DFT results

According to PET-OMat-S (machine-learned potential), rutile titanium dioxide (-2% biaxial strain in the (001) plane) has a lowest zone-centre optic mode frequency (negative when imaginary) of -99.25 cm^-1.
According to PET-OMat-S (machine-learned potential), monoclinic CrPdO₂ in C2/m, no. 12 (-3% uniaxial strain along [010]) (remark: doubtful: it relaxed to a cell whose proportions differ from the given one's by over 8%) has a mean atomic volume of 11.7 Å^3/atom.
At the r2SCAN+rVV10 level, monoclinic BiAlPd₂Mn₄ in Cm, no. 8 (remark: not the ground state) shows a net magnetic moment μ of 1.95 μ_B/atom.
At the DFT (PBE) level, tetragonal Co₃Rh₃Ti₂ in P4̄m2, no. 115 shows an electronic DOS in a window of about ±0.2 eV centered on the Fermi energy of 1.210 states/eV per atom, a spin polarisation of the electronic states near the Fermi level of -22.96 % and a largest atomic spin magnetic moment of 0.702 Bohr magnetons.